{"compound": "F dopant at the O site of amorphous Ga-Zn-O with cation ratio Ga:Zn = 5:1", "system": "on a threefold O site with Ga neighbors at 1.84, 1.88 and 1.90 Å in the pristine host, Fermi energy at the conduction band edge, with respect to ½F₂ and ½O₂", "method": "r²SCAN", "remark": "a learned potential made the glass; not checked against measurements; one site in one model; includes a lasting rearrangement of the glass", "E_f (q = -1) [eV]": 0.53}
{"compound": "amorphous In-Ga-Zn oxide (In:Ga:Zn = 2:3:1)", "system": "Ga atom (with a share of the trapped electrons; neighbours O at 1.90, 1.94 and 1.96 Å; nearest metal In at 2.65 Å; 4.07 Å from the defect) at interstitial H (charge -1; as a hydroxyl; nearest metals Ga at 2.3 Å, Ga at 2.4 Å, In at 2.7 Å, In at 2.8 Å and In at 3.0 Å)", "method": "HSE06 ΔSCF on r2SCAN geometries", "remark": "not checked against measurements; a learned potential made the glass; metals trap two of the electrons, and in HSE06 such forms are almost never as stable as charge +1; includes a lasting rearrangement of the glass; without the cell's charged background, about 0.2 eV higher per unit of positive charge", "XPS chemical shift ΔE_b of the Ga 2p level relative to its mean in the defect-free film [eV]": -0.36}
{"compound": "reaction Rh(C2H4)2(acac)* → Rh(C2H4)(acac)* + C2H4* on Rh(111) precovered with 1.3 acac per nm²", "system": "1.57 nm² cell, acac: acetylacetonate", "method": "r2SCAN+rVV10//rev-vdW-DF2", "remark": "the same calculation in rev-vdW-DF2 missed its lab check on clean surfaces' barriers; DFT didn't follow the whole path; the slab's lower magnetic state isn't used", "forward activation barrier from the adsorbed reactant [eV]": 0.71, "saddle-point energy with respect to the gaseous reactant [eV]": -2.24}
{"compound": "I elimination from adsorbed SiH₂I₂ to adsorbed SiH₂I on Si-terminated CoSi₂(111) carrying 3.4 EtCp/nm²", "system": "1.49 nm² surface supercell", "method": "RPBE//rev-vdW-DF2", "remark": "the layer rearranges into a higher form than its reference, and a lower one may exist; the layer has a lower arrangement that the search missed; a lower path may have been missed; no saddle, and the path may rise further", "maximum energy along the proposed path relative to the separately adsorbed products [eV]": 2.94}
{"compound": "H-terminated Si(111) (one H per surface Si) after addition of 3.5 HCl per nm²", "system": "recoil ejection of H from the surface, 1.15 nm² slab at 0 K, H launched along the outward normal from 0.20 Å below the top atom, 1 bond to substrate Si", "method": "r²SCAN", "remark": "Bader's method divides the host's own bonds unreliably", "pre-recoil average Bader net charge of the silicon atoms bonded to it [e]": 1.97}
{"compound": "3C-SiC", "system": "C self-interstitial (Cᵢ), 3C polytype, charge +1, D2 but nearly D2d symmetry, atom: the defect's C, with 1 C and 2 Si as neighbours", "method": "r²SCAN", "single-atom spring constant k_max along the stiffest direction with all other atoms clamped [eV/Å²]": 60.0, "on-site IFC (intermediate axis, other atoms fixed) [eV/Å²]": 29.4, "minimum principal value of the onsite force-constant tensor Φ_ii (all other atoms clamped) [eV/Å²]": 6.92}
{"compound": "a-In–Ga–Zn–O with cation ratio In:Ga:Zn = 2:1:3", "system": "O atom (bonded to 1 In, 1 Ga and 1 Zn at 1.85 to 2.13 Å), pristine, quenched model 7", "method": "r²SCAN", "remark": "such values missed their lab check; a learned potential made the glass", "electric quadrupole coupling constant C_Q of the O-17 nucleus [MHz]": 5.33, "electric field gradient asymmetry parameter": 0.28}
{"compound": "Mg3CdTe4", "space_group": "P-43m", "system": "Gd on Mg's site, an ordered alloy", "method": "HSE06", "remark": "the carriers may be the host's own; this method missed its lab check", "q_max (stable charge states) [e]": 1}
{"compound": "a-In–Ga–Zn–O with cation ratio In:Ga:Zn = 1:3:6", "system": "O atom (bonded to 2 Ga and 2 Zn; 3.52 Å from the defect) at an O vacancy holding two H (charge +2; as one H on metal and a hydroxyl; the missing O was bonded to 1 Ga and 3 Zn; nearest metals Ga at 1.6 Å, Zn at 2.1 Å, Zn at 2.1 Å, Zn at 2.6 Å and In at 3.4 Å)", "method": "r²SCAN", "remark": "such values missed their lab check; a learned potential made the glass", "electric quadrupole coupling constant C_Q of the O-17 nucleus [MHz]": -2.31, "electric field gradient asymmetry parameter": 0.84}
{"compound": "gas-phase reaction AlMeCl2(AsH3) → AlMeCl2 + AsH3", "method": "a collision-limit estimate on PBE0-D3(BJ)", "remark": "not checked against measurements", "log10 of the upper-bound first-order rate constant (s⁻¹) in the high-pressure limit at 200 °C": 11.5, "log10 of the upper-bound first-order rate constant (s⁻¹) in the high-pressure limit at 300 °C": 12.6}
{"compound": "thermal ALD of RhSi on Si-terminated MnP-type RhSi(011) (axes b < a < c) from Rh(acac)(CO)2, then SiH4", "system": "doses: 10 Pa for 2 s then 100 Pa for 10 s, with 5 s purges, acac: acetylacetonate", "method": "a mean-field microkinetic model on rev-vdW-DF2 (worse than guessing on published processes)", "remark": "this model missed its lab check; growth from the precursor alone may be false; the precursor already loosens a ligand as it lands; the model has no sink for the precursor's carbon, so any that stays limits growth; saturation is unsure, as dense layers rebuild the surface; no growth of RhSi, with solid C favoured; that may be false, as this functional puts deposition too far uphill", "net growth per cycle (GPC) of Rh at 100 °C [atoms/nm²]": 0.00, "net growth per cycle (GPC) of Si at 100 °C [atoms/nm²]": 0.00}
{"compound": "dissociation of adsorbed CH₄ into CH₃* and H* on the Al/Sc-terminated (111) surface of Al₃Sc at a CH₃ precoverage of 8.6 nm⁻²", "system": "1.16 nm² surface supercell", "method": "harmonic transition-state theory on r2SCAN+rVV10//rev-vdW-DF2", "remark": "the same calculation in rev-vdW-DF2 missed its lab check on clean surfaces' barriers", "decadic logarithm of the forward rate coefficient in s⁻¹ at 200 °C": -10.3, "decadic logarithm of the forward rate coefficient in s⁻¹ at 300 °C": -6.8, "decadic logarithm of the forward rate coefficient in s⁻¹ at 400 °C": -4.3, "300 °C reverse rate constant per site at unit coverages, log10(k/s⁻¹)": 3.2, "log10 of the probability of reaction per impinging gas molecule at 300 °C, provided the layer does not block it": -18.1}
{"compound": "bare β-Ga₂O₃(010)", "system": "ordered monolayer of the amine C4H11N (R-NH2 → RNH2*, R = butyl)", "method": "optB88-vdW on rev-vdW-DF2 geometries", "remark": "not checked against measurements; the uncoated surface has a lower, rebuilt form; a small difference, which magnifies errors; at one density or more, includes a rearrangement of the surface", "grafting energy per additional molecule between grafting densities of 1.46 and 2.91 nm⁻² (negative = favourable) [eV]": -2.0, "grafting energy per additional molecule between grafting densities of 2.91 and 4.37 nm⁻² (negative = favourable) [eV]": -1.7}
{"compound": "diamond-cubic Ge", "space_group": "Fd-3m", "system": "C on Ge's site next to S on Ge's site, net spin 1 μB at charge +1 and 0 μB at charge 0", "method": "HISS + one-dimensional multiphonon theory with HSE06 coupling", "remark": "other routes probably dominate; such values missed their lab check badly, and real capture can be far faster", "electron-capture cross section of the +1 charge state at 300 K, direct multiphonon process [cm²]": 1.8e-17}
{"compound": "amorphous In-Zn-O with In:Zn = 1:3", "system": "O atom (neighbours Zn at 1.99 Å (which has 4 O), Zn at 2.00 Å (4 O), Zn at 2.06 Å (4 O), In at 2.20 Å (4 O); 2.74 Å from the defect) at an O vacancy (charge +2; the missing O was bonded to 1 In and 3 Zn; nearest metals Zn at 2.3 Å, Zn at 2.3 Å, Zn at 2.5 Å, In at 2.5 Å and Zn at 3.1 Å)", "method": "r2SCAN with half a core hole", "remark": "such values missed their lab check; a learned potential made the glass; includes a lasting rearrangement of the glass", "O K-edge NEXAFS onset shift referenced to the same atom without the defect [eV]": -0.35, "O K-edge NEXAFS centroid shift referenced to the same atom without the defect [eV]": 0.01}
{"compound": "Al₄Sb₃As", "space_group": "P4̄3m", "system": "Al-site Sn (Sn_Al), alloy with an ordered atomic arrangement", "method": "HSE06", "remark": "a further charge may be stable; this method missed its lab check", "q_max (stable charge states) [e]": 1, "minimum stable charge state [e]": 0.00}
{"compound": "Cl on O's site in amorphous InGaZnO4", "system": "at an O site originally bonded to Zn at 1.97 Å, In at 2.06 Å, In at 2.20 Å, In at 2.21 Å", "method": "HSE06 (relaxed in HSE06)", "remark": "a learned potential made the glass; not checked against measurements; one site in one model", "Fermi level, counted upwards from the conduction band minimum, at which the ion takes two electrons and parts into a neutral O vacancy and a distant ion (charge +1) [eV]": -0.12}
{"compound": "Si₂N₂O", "space_group": "Cmc2₁", "system": "B-P pair (B_Si–P_Si), charge +1, spin 1/2, about C1 symmetry, nucleus: O with 2 Si at 1.61 to 1.65 Å, 2.69 Å from the atom with the most spin", "method": "DD-PBE0 on HSE06 geometries", "remark": "not fully relaxed", "isotropic hyperfine parameter a for ¹⁷O [MHz]": -12.9, "axial component of the ¹⁷O hyperfine tensor, (A∥ − A_iso)/2 [MHz]": -3.98, "¹⁷O NQCC [MHz]": -5.45, "net unpaired spin inside the atomic Voronoi polyhedron [electrons]": 0.021}
{"compound": "monoclinic HfO₂", "system": "C-Zr pair (C_O–Zr_Hf), charge +1, spin 1/2, on the O site with 3 Hf at a mean 2.08 Å, about C1 symmetry, nucleus: Zr with 6 O at 2.08 to 2.22 Å and 1 C at 2.14 Å, part of the defect, 2.14 Å from the atom with the most spin", "method": "r2SCAN on HSE06 geometries", "⁹¹Zr quadrupole coupling constant C_Q [MHz]": 54.9, "net unpaired spin inside the atomic Voronoi polyhedron [electrons]": 0.024}
{"compound": "gaseous SiCl3(NH3)", "system": "name: amminetrichlorosilicon", "method": "binary-encounter-Bethe (BEB) theory on G0W0 levels//ωB97X-D3(BJ)", "remark": "not checked against measurements", "electron-impact total ionization cross section (TICS) at 10 eV [Å²]": 0.241, "electron-impact total ionization cross section (TICS) at 12 eV [Å²]": 0.700, "electron-impact total ionization cross section (TICS) at 15 eV [Å²]": 3.02, "electron-impact total ionization cross section (TICS) at 20 eV [Å²]": 7.13, "electron-impact total ionization cross section (TICS) at 30 eV [Å²]": 12.6, "electron-impact total ionization cross section (TICS) at 50 eV [Å²]": 16.7}
{"compound": "lone O adatom on the bare (010) face of NiSi (space group No. 62 in the Pnma setting, b shortest)", "method": "rev-vdW-DF2", "remark": "the same calculation in r2SCAN+rVV10 missed its lab check on barriers; probably depends on the cell's size; the thin slab distorts; the surface is metastable, as it has a lower form", "adatom migration barrier for hopping in the most favorable direction [eV]": 1.099, "activation energy for adatom hopping in the second easiest direction [eV]": 2.711}
{"compound": "polar Pca2₁ phase of HfO₂ with 12.5 cat.% Gd and compensating vacancies on 3.12% of O sites", "system": "Hf₂₈Gd₄O₆₂ SQS (one configuration), (001) film strained biaxially by 0%, collective polarization reversal with role reversal of polar and spacer layers", "method": "r2SCAN+rVV10", "mean displacement of the anion sublattice relative to the cation sublattice [Å]": 0.478, "mean effective charge of an anion over its switching displacement [e]": -1.97}
{"compound": "clean β-Si₃N₄(0001) surface", "system": "band of the antisymmetric N-C stretch of CH3 bonded to N (mixed with the rock of CH3 bonded to N; one mode per cell) at the reacting site after the step SiMe3(NMe2) → SiMe3* + NMe2*, 1.5 nm² supercell", "method": "PBEsol", "remark": "not checked against measurements; the product may have lower forms; rough, from few k-points", "IR intensity per cell summed over both in-plane directions [km/mol]": 110}
{"compound": "antipolar orthorhombic (Pbca) ZrO2 with Sc on 12.5% of the cation sites and compensating vacancies on 3.12% of the O sites", "system": "clamped to the polar phase's (111) plane at +2% biaxial strain, in its own lowest orientation, one quasi-random Zr28Sc4O62 cell", "method": "PBEsol", "remark": "not checked against measurements", "smallest of the three pseudocubic lattice parameters [Å]": 5.073, "middle pseudocubic lattice parameter [Å]": 5.129, "largest pseudocubic lattice parameter [Å]": 5.250}
{"compound": "fivefold site of ScF₃(100)", "system": "reaction Sc(dmae)2* + F* + Hdmae(g) → Sc(dmae)3* + HF(g) (dmae = 2-dimethylaminoethoxide) at a top Sc atom (originally bonded to 5 F), surface unit cell of 1.62 nm²", "method": "HSE06-D3(BJ)//r2SCAN+rVV10", "remark": "not checked against measurements; a state may be metastable; crowded by its periodic images; includes a rearrangement of the surface", "reaction energy of the ligand's uptake [eV]": -0.32}
{"compound": "hydroxylated monoclinic ZrO₂(1̄11) surface (4.5 bridging OH/nm²)", "system": "W atom (bonded to 6 F, and to 2 O of the surface) of intact adsorbed WF6, θ = 0.75 nm⁻²", "method": "r2SCAN ΔSCF on r2SCAN+rVV10 geometries", "remark": "not checked against measurements; a bond of the surface opens; less sure for a transition metal in a compound", "initial-state W 4f7/2 chemical shift referenced to W bonded to 6 F atoms in the free WF₆ molecule [eV]": -1.61}
{"compound": "clean MgO(100) surface", "system": "ordered monolayer of the alcohol C12H26O (R-OH → RO* + H*, R = dodecyl, H* on a surface anion), grafting density 4.55 molecules/nm², 2 per simulation cell", "method": "rev-vdW-DF2", "remark": "not checked against measurements; protons moved, so the layer isn't quite the equation's product", "per-molecule reaction energy ΔE_r (from the uncoated surface and gaseous reactant, ΔE_r < 0 favorable) [eV]": -1.72, "monolayer formation energy per unit area from the uncoated surface and the gas (negative if favourable) [eV/nm²]": -7.8}
{"compound": "a Ge dangling bond (backed by two Ge and one O) near the interface of HfO2 on Ge(001)", "system": "0.4 Å into the Ge from interface 2, the lower (001) face of Ge against HfO2, total charge -1, reaction: Ge-H + H in a bond of the channel → bare Ge + H2", "method": "r2SCAN + harmonic transition-state theory", "remark": "one path at one site in one model; the bonds that change differ from those named; may include a change elsewhere in the stack; an end point may not be fully relaxed; the path dips below its start; the reactants have a lower arrangement; only H's modes are counted; no tunnelling; not checked against measurements", "forward-rate isotope ratio, H over D, at T = 125 °C": 2.8, "forward-rate isotope ratio, H over D, at T = 400 °C": 2.0}
{"compound": "bond scission in HCOOH* to give HCO* and OH* on Ir(111) with a pre-existing PF₃ adlayer of density 2.9 nm⁻²", "system": "1.03 nm² surface supercell", "method": "r2SCAN+rVV10//rev-vdW-DF2", "remark": "the same calculation in rev-vdW-DF2 missed its lab check on clean surfaces' barriers", "forward activation barrier from the adsorbed reactant [eV]": 0.36, "reverse activation energy relative to the separately adsorbed products [eV]": 0.36, "transition-state destabilization relative to the clean surface, both energies referenced to the gas (positive = less stable) [eV]": 0.04}
{"compound": "intermediate in the gas-phase ligand-exchange reaction Co(CH₂CHCH₂)(CO)₃ + SiCl₄ → CoCl(CO)₃ + SiCl₃CH₂CHCH₂", "system": "singlet, Co–C not yet broken, Co–Cl already formed, no other reacting bond present", "method": "ωB97X-D3(BJ)", "Si-C bond distance (bond that forms during the reaction) [Å]": 2.85, "MBO(Si–C) for the bond formed during the reaction": 0.09}
{"compound": "one Zr adatom at the triangular-microfaceted B step of the Al(111) surface", "method": "RPBE", "remark": "the adatom is metastable, as it's lower once it enters or rearranges the surface", "adsorption energy difference between the foot of the step and the terrace (step minus terrace, negative if the step is favored) [eV]": -1.072}
{"compound": "a-In–Ga–Zn–O with cation ratio In:Ga:Zn = 1:4:1", "system": "O atom (bonded to 1 In and 2 Ga; 2.77 Å from the defect) at interstitial H (charge -1; as H on metal; nearest metals Ga at 1.5 Å, Ga at 2.6 Å, Ga at 2.6 Å, In at 2.9 Å and Zn at 3.2 Å)", "method": "HSE06 on r2SCAN geometries", "remark": "such values missed their lab check; a learned potential made the glass; usually not the lowest form at this charge; includes a lasting rearrangement of the glass", "electric quadrupole coupling constant C_Q of the O-17 nucleus [MHz]": 3.75}